First-principles data

We ran SevenNet-0 (machine-learned potential) on InAgO (space group No. 123) (remark: doubtful: it relaxed to a cell whose proportions differ from the given one's by over 8%) and found that its elastic tensor component C11 is 97.97 GPa, its elastic tensor component C12 is 91.73 GPa, its elastic tensor component C13 is 33.74 GPa, its elastic tensor component C33 is 152.0 GPa and its elastic tensor component C44 is 5.79 GPa.
We ran SevenNet-0 (machine-learned potential) on InAl4BN6 (space group No. 156) and found that its elastic tensor component C11 is -8056 GPa, its elastic tensor component C12 is 8495 GPa, its elastic tensor component C13 is 112.3 GPa, its elastic tensor component C33 is 414.4 GPa and its elastic tensor component C44 is -686.4 GPa.
When WCoNi2 (space group No. 216) is calculated with SevenNet-l3i5 (machine-learned potential), the elastic tensor component C11 is 203.4 GPa, the elastic tensor component C12 is 267.9 GPa and the elastic tensor component C44 is 157.0 GPa.
When TiGe (space group F-43m) is calculated with PET-OMat-S (machine-learned potential) (remark: doubtful: the cell is unstable against strain in DFT), the elastic tensor component C11 is 55.56 GPa, the elastic tensor component C12 is 61.91 GPa and the elastic tensor component C44 is -8.71 GPa.
We ran LAK on fcc Nb (remark: doubtful: the cell is unstable against strain in DFT) and found that its elastic tensor component C11 is 31.04 GPa, its elastic tensor component C12 is 216.9 GPa and its elastic tensor component C44 is 4.20 GPa.
We ran GGA-PBEsol on Fe (space group Im-3m) (started as bcc) and found that its elastic tensor component C11 is 324.3 GPa, its elastic tensor component C12 is 178.6 GPa and its elastic tensor component C44 is 124.4 GPa. When it is measured, the C11 is 230 GPa (single crystal, 300 K), the C12 is 135 GPa (α, single crystal, 298 K) and the C44 is 116 GPa (α (ferrite), single crystal).
We ran MACE-MPA-0 (machine-learned potential) on NbWAl (space group No. 187) (remark: doubtful: the cell is unstable against strain in DFT) and found that its elastic tensor component C11 is 280.0 GPa, its elastic tensor component C12 is 168.2 GPa, its elastic tensor component C13 is 105.1 GPa, its elastic tensor component C33 is 355.1 GPa and its elastic tensor component C44 is -25.81 GPa.
When CuAl (space group No. 221) is calculated with PET-OMAD-S (machine-learned potential), the elastic tensor component C11 is 112.1 GPa, the elastic tensor component C12 is 123.4 GPa and the elastic tensor component C44 is 61.64 GPa.
When Hg2TeS (space group No. 166) (same cell size and shape as Pb2TeS) is calculated with PET-OMat-S (machine-learned potential), the elastic tensor component C11 is 21.11 GPa, the elastic tensor component C12 is 18.80 GPa, the elastic tensor component C13 is 7.88 GPa, the elastic tensor component C33 is 32.23 GPa and the elastic tensor component C44 is -0.86 GPa.
We ran PET-OMat-S (machine-learned potential) on Hf5SiN8 (space group No. 82) and found that its elastic tensor component C11 is -544.4 GPa, its elastic tensor component C12 is 829.1 GPa, its elastic tensor component C13 is 47.77 GPa, its elastic tensor component C33 is 186.8 GPa and its elastic tensor component C44 is 61.35 GPa.
When MgBi2 (space group No. 191) (same cell size and shape as AgBi2) is calculated with SevenNet-l3i5 (machine-learned potential), the elastic tensor component C11 is 32.69 GPa, the elastic tensor component C12 is 91.38 GPa, the elastic tensor component C13 is 27.96 GPa, the elastic tensor component C33 is 82.92 GPa and the elastic tensor component C44 is -5.48 GPa.
When Bi2YScO6 (space group No. 156) is calculated with SevenNet-l3i5 (machine-learned potential), the elastic tensor component C11 is 142.4 GPa, the elastic tensor component C12 is 169.6 GPa, the elastic tensor component C13 is 101.8 GPa, the elastic tensor component C33 is 161.7 GPa and the elastic tensor component C44 is 52.71 GPa.
When Pb2HgSe3 (space group No. 164) is calculated with PET-OMat-S (machine-learned potential), the elastic tensor component C11 is 51.56 GPa, the elastic tensor component C12 is 37.14 GPa, the elastic tensor component C13 is 38.65 GPa, the elastic tensor component C33 is 59.94 GPa and the elastic tensor component C44 is -9.37 GPa.
We ran MACE-MPA-0 (machine-learned potential) on ScAlO3 (space group No. 167) and found that its elastic tensor component C11 is 177.9 GPa, its elastic tensor component C12 is 391.5 GPa, its elastic tensor component C13 is 87.87 GPa, its elastic tensor component C33 is 287.6 GPa and its elastic tensor component C44 is 82.79 GPa.
We ran MACE-MPA-0 (machine-learned potential) on PbCuHfO4 (space group I4mm) and found that its elastic tensor component C11 is 207.7 GPa, its elastic tensor component C12 is 147.1 GPa, its elastic tensor component C13 is 22.44 GPa, its elastic tensor component C33 is 37.02 GPa and its elastic tensor component C44 is -9.24 GPa.
When Bi3AlO6 (space group No. 146) is calculated with MACE-MPA-0 (machine-learned potential), the elastic tensor component C11 is 125.2 GPa, the elastic tensor component C12 is 109.5 GPa, the elastic tensor component C13 is 43.96 GPa, the elastic tensor component C33 is 92.44 GPa and the elastic tensor component C44 is 13.89 GPa.
We ran PET-OMat-S (machine-learned potential) on PdPtP (space group No. 189) and found that its elastic tensor component C11 is 178.5 GPa, its elastic tensor component C12 is 192.2 GPa, its elastic tensor component C13 is 123.6 GPa, its elastic tensor component C33 is 168.2 GPa and its elastic tensor component C44 is 11.81 GPa.
When Na2BaSnO4 (space group No. 187) is calculated with MACE-MPA-0 (machine-learned potential), the elastic tensor component C11 is -12.21 GPa, the elastic tensor component C12 is 145.0 GPa, the elastic tensor component C13 is 18.95 GPa, the elastic tensor component C33 is 114.4 GPa and the elastic tensor component C44 is 28.42 GPa.
When Ti7Nb (space group No. 229) is calculated with PET-MAD-S 1.6 (machine-learned potential), the elastic tensor component C11 is 70.51 GPa, the elastic tensor component C12 is 113.1 GPa and the elastic tensor component C44 is 32.66 GPa.
When CsCl-type CoSi (space group Pm-3m) is calculated with GGA-PBEsol (remark: doubtful: the cell is unstable against strain in DFT), the elastic tensor component C11 is 192.3 GPa, the elastic tensor component C12 is 240.6 GPa and the elastic tensor component C44 is 76.47 GPa.
We ran PET-OMat-S (machine-learned potential) on BaLa2FeO6 (space group No. 148) and found that its elastic tensor component C11 is 101.9 GPa, its elastic tensor component C12 is 157.9 GPa, its elastic tensor component C13 is 16.71 GPa, its elastic tensor component C33 is 70.40 GPa and its elastic tensor component C44 is -108.8 GPa.
We ran r²SCAN+D3(BJ) on ScOBiS2 (space group No. 129) (remark: doubtful: the cell is unstable against strain in DFT) and found that its elastic tensor component C11 is 158.4 GPa, its elastic tensor component C12 is 61.14 GPa, its elastic tensor component C13 is 43.04 GPa, its elastic tensor component C33 is 91.75 GPa and its elastic tensor component C44 is -23.92 GPa.
We ran PET-OMat-S (machine-learned potential) on AgGaSi (space group No. 216) and found that its elastic tensor component C11 is 71.21 GPa, its elastic tensor component C12 is 56.50 GPa and its elastic tensor component C44 is -10.47 GPa.
When RbCuAlN2 (space group No. 115) is calculated with PET-OMat-S (machine-learned potential), the elastic tensor component C11 is 132.0 GPa, the elastic tensor component C12 is 28.93 GPa, the elastic tensor component C13 is 24.74 GPa, the elastic tensor component C33 is 87.93 GPa and the elastic tensor component C44 is -6.03 GPa.